DFT results

| formula | system | theory | remark | result |
|---|---|---|---|---|
| amorphous HfAl2O5 | one N2 molecule | r²SCAN+rVV10 | not checked against measurements; a learned potential made the glass; for the intact gas, which may also react with the glass; in some cells counted from a lower form of the glass, or the gas is partly an ion, which semilocal DFT favours, or one of the path's saddles is unconfirmed, so the barrier may be too low, or a lower path may be missing, or the gas reacts beyond the saddle | barrier to diffusion (highest point of the easiest path through the glass, relative to the lowest site, median over 5 cells) 3.72 eV; barrier to diffusion with zero-point energy (highest point of the easiest path through the glass, relative to the lowest site, median over 5 cells) 3.71 eV |
| vitreous TiSi₂O₆ | one CH4 molecule | r²SCAN on r²SCAN+rVV10 geometries | not checked against measurements; a learned potential made the glass; in some cells a lower path may be missing, or counted from a lower form of the glass | barrier to diffusion (highest point of the easiest path through the glass, relative to the lowest site, median over 5 cells) 1.94 eV |